First-principles data

V₂Ta₃C₅, (100)-oriented film, thickness ≈ 9 Å, indexed as {211} in the underlying cubic cell, Hf substituted for the outermost Ta / v2-sregTM / density of states within about 0.2 eV of the Fermi energy 0.502 states/eV per atom
SnTi₅ [Cmmm, orthorhombic] / HSE06 / density of states within about 0.2 eV of the Fermi energy 0.664 states/eV per atom
WPd5Cu4 [P4/mmm] / r2SCAN / density of states within about 0.2 eV of the Fermi energy 0.568 states/eV per atom
AuPd₂Hf₂ [Cmcm, orthorhombic] / OFR2 / density of states within about 0.2 eV of the Fermi energy 0.544 states/eV per atom
Rh₂Ru (11-20) surface [P-3m1, trigonal], 6.7-Å-thick slab / r2SCAN / density of states within about 0.2 eV of the Fermi energy 1.445 states/eV per atom
BiSc₅ (010) surface [Cmmm, orthorhombic], 13.9-Å-thick slab / HISS / density of states within about 0.2 eV of the Fermi energy 1.313 states/eV per atom
calcium copper oxychloride (Ca₂CuO₂Cl₂) [I4/mmm, tetragonal], (100) face, 3.8-Å-thick slab / PBEsol / density of states within about 0.2 eV of the Fermi energy 0.216 states/eV per atom
PtCo₂Si₂ (100) surface [P4/mbm, tetragonal], 9.9-Å-thick slab / PBEsol+SOC / density of states within about 0.2 eV of the Fermi energy 0.709 states/eV per atom / largest local magnetic moment (spin contribution) 0.959 μB / maximum absolute site-resolved orbital moment m_orb 0.059 μB
Au₄Pd₃Y (100) surface [Immm, orthorhombic], 5.9-Å-thick slab / PBEsol / density of states within about 0.2 eV of the Fermi energy 0.492 states/eV per atom
Ir₃VTi₂ (101) surface [P4/mmm, tetragonal], 11.0-Å-thick slab / BEEF-vdW / density of states within about 0.2 eV of the Fermi energy 0.742 states/eV per atom
PtRuP, (110)-oriented film, t ≈ 8 Å, outermost Pt atoms replaced with Au / v2-sregTM / density of states within about 0.2 eV of the Fermi energy 0.568 states/eV per atom
In₃CuPd₂La₃ (10-10) surface [P-62m, hexagonal], 13.2-Å-thick slab / HSE06 / density of states within about 0.2 eV of the Fermi energy 0.593 states/eV per atom